Computed values

Within TASK, Ag3TeS3F (R3m, no. 160) is found to have a directional harmonic mean hole mass ⟨1/mh*⟩⁻¹ of 0.669 m_0. BiScO4 (Cmmm, no. 65) (at 2 gigapascals) was studied in PBEsol (remark: doubtful: the gap is so narrow that the bands may be inverted), where its me* equals 0.22 m_0.